clean (100) surface of silicon with p(2×2) ordering of buckled dimers, C atom (in C3H8N; bonded to 2 H, N and C) of the adsorbed product of the step Hf(NEtMe)4 → Hf(NEtMe)3* + NEtMe*, at a coverage of 0.85/nm² by r2SCAN ΔSCF on r2SCAN+rVV10 geometries (remark: not checked against measurements; the product may have lower forms) -> C 1s BE shift from C with 2 H, N and C as bonded neighbors in TEMAH vapor -0.39 eV, initial-state part of the C 1s shift (relative to C bonded to 2 H, N and C in gaseous Hf(NEtMe)4) 1.23 eV, final-state (screening) part of the C 1s shift (relative to C bonded to 2 H, N and C in gaseous Hf(NEtMe)4) -1.62 eV
(101)-oriented α-cristobalite SiO$_{2}$ with a single-silanol surface concentration of 4.9 × 10¹⁴ cm⁻², C atom (in C6H20InN3; bonded to 3 H and N; 1.2 Å above the adsorbate-free surface's top heavy atom) of reacted In(NMe2)3 (turned into C6H20InN3 (with H2 from the slab, on O)), at a coverage of 0.61/nm² by PBEsol ΔSCF on r2SCAN+rVV10 geometries (remark: not checked against measurements; other products may be lower) -> core-level C 1s binding-energy shift (relative to C bonded to 3 H and N in gaseous In(NMe2)3) 0.07 eV
amorphous Al$_{2}$O$_{3}$ surface at a coverage of 7.2 OH per nm², C atom (bonded to 2 C and N) of intact adsorbed aniline, at a coverage of 0.90/nm² by HSE06 ΔSCF on r2SCAN+rVV10 geometries (remark: not checked against measurements; one small patch, and a learned potential made the glass; the surface is metastable, as it has a lower form) -> C 1s CLS (ref. C bonded to N and 2 C in gaseous aniline) 0.20 eV
surface-hydroxylated m-HfO$_{2}$($\bar{1}$11) (2.3 OH_t and 2.3 OH_br per nm²), C atom (bonded to 3 H and S) of intact adsorbed MeSH, at a coverage of 0.76/nm² by PBEsol ΔSCF on r2SCAN+rVV10 geometries (remark: not checked against measurements) -> core-level C 1s binding-energy shift (relative to C bonded to 3 H and S in gaseous MeSH) -1.22 eV
clean Ru(0001), C atom (bonded to 3 H and C) of intact adsorbed EtOH, at a coverage of 0.99/nm² by r2SCAN ΔSCF on r2SCAN+rVV10 geometries (remark: not checked against measurements) -> core-level C 1s binding-energy shift (relative to C bonded to 3 H and C in gaseous EtOH, after adding the adsorbate-free surface's work function) -1.02 eV, initial-state part of the C 1s shift (relative to C bonded to 3 H and C in gaseous EtOH, after adding the adsorbate-free surface's work function) 1.41 eV, final-state (screening) part of the C 1s shift (relative to C bonded to 3 H and C in gaseous EtOH, after adding the adsorbate-free surface's work function) -2.43 eV
clean NiSi(010) (Pnma setting, b the shortest axis), C atom (in CH3; bonded to 3 H, and to Si of the surface) of reacted AlMe3 (split into C2H6Al (on Ni and Si) and CH3 (on Si)), at a coverage of 0.89/nm² by r2SCAN ΔSCF on r2SCAN+rVV10 geometries (remark: not checked against measurements; the thin slab distorts; the surface is metastable, as it has a lower form; other products may be lower) -> C 1s binding energy shift relative to C bonded to 3 H and Al in gas-phase trimethylaluminum, with the work function of the adsorbate-free surface added -1.20 eV, initial-state part of the C 1s shift (relative to C bonded to 3 H and Al in gaseous AlMe3, after adding the adsorbate-free surface's work function) 1.22 eV, final-state (screening) part of the C 1s shift (relative to C bonded to 3 H and Al in gaseous AlMe3, after adding the adsorbate-free surface's work function) -2.42 eV
clean Mo(110), C atom (in C12H11Mo; bonded to H and 2 C, and to Mo of the surface) of reacted Mo(C6H6)2 (split into C12H11Mo (on Mo) and H (on Mo)), at a coverage of 0.89/nm² by PBEsol ΔSCF on r2SCAN+rVV10 geometries (remark: not checked against measurements; other products may be lower) -> core-level C 1s binding-energy shift (relative to C bonded to H, 2 C and Mo in gaseous Mo(C6H6)2, after adding the adsorbate-free surface's work function) -1.16 eV
Ir(111)-(2×2)-O (θ = 1/4, fcc sites), C atom (bonded to 3 H and C; one of 2 alike) of intact adsorbed acetone, at a coverage of 0.98/nm² by RPBE ΔSCF on r2SCAN+rVV10 geometries (remark: not checked against measurements) -> core-level C 1s binding-energy shift (relative to C bonded to 3 H and C in gaseous acetone, after adding the adsorbate-free surface's work function) -0.85 eV
polar-face SiO$_{2}$/4H-SiC interface model 4, C atom (bonded to 1 N at 1.56 Å and 3 Si at 1.93 to 1.95 Å; bonded to the added N; 1.3 Å into the 4H-SiC from the interface at the Si face (0001) of 4H-SiC) at a C dangling bond (backed by three C, a C on a Si site of the top layer) with N in place of the C (charge 0; 0.9 Å into the 4H-SiC from the interface at the Si face (0001) of 4H-SiC) in a stack by HSE06 ΔSCF (remark: atoms' shifts narrowly missed their lab check; one small model of the interface) -> C 1s chemical shift relative to the same atom in the absence of the defect 0.65 eV
amorphous InGaZnO4 with 6.9 OH per nm², C atom (in C11H24N3Zr; bonded to H, 2 C and Zr; one of 5 alike) of reacted ZrCp(NMe2)3 (turned into C11H24N3Zr (with H from the slab, on Ga and O)), coverage 0.86 per nm² by HSE06 ΔSCF on r2SCAN+rVV10 geometries (remark: not checked against measurements; one small patch, and a learned potential made the glass; the surface is metastable, as it has a lower form; other products may be lower) -> core-level C 1s binding-energy shift (relative to C bonded to H, 2 C and Zr in gaseous ZrCp(NMe2)3) 0.03 eV
clean RuAl(110) surface, C atom (bonded to O, and to Ru of the surface) of intact adsorbed CO, at a coverage of 1.00/nm² by RPBE ΔSCF on r2SCAN+rVV10 geometries (remark: not checked against measurements) -> C 1s binding energy plus the adsorbate-free surface's work function minus the 1s binding energy of C bonded to O in gaseous CO -6.04 eV
Ge(100)-(2×1):H,OH with one of each on every dimer and all OH along the same edge of the row, C atom (in C6H18HfN3; bonded to 3 H and N; one of 6 alike) of the adsorbed product of the step O-H* + Hf(NMe2)4 → O-Hf(NMe2)3* + HNMe2, at a coverage of 0.78/nm² by PBEsol ΔSCF on r2SCAN+rVV10 geometries (remark: not checked against measurements; the product may have lower forms) -> C 1s binding energy minus that of C bonded to 3 H and one N in Hf(NMe2)4 gas -0.75 eV
AlN(10$\bar{1}$0) with coadsorbed NH$_{2}$ and H, one on each first-layer Al and N atom, respectively, C atom (in C2H7AlN; bonded to 2 H, C and Al) of the adsorbed product of the step N-AlEt2* + NH3 → N-AlEt(NH2)* + C2H6 (earlier: AlEt3 monomer binds at N-H and loses Et as C2H6), at a coverage of 1.08/nm² by r2SCAN ΔSCF on r2SCAN+rVV10 geometries (remark: not checked against measurements; the product may have lower forms) -> core-level shift (CLS) of C 1s relative to carbon bonded to 2 H, one C and one Al in the free AlEt3 molecule -1.51 eV, initial-state part of the C 1s shift (relative to C bonded to 2 H, C and Al in gaseous AlEt3) -0.36 eV, final-state (screening) part of the C 1s shift (relative to C bonded to 2 H, C and Al in gaseous AlEt3) -1.15 eV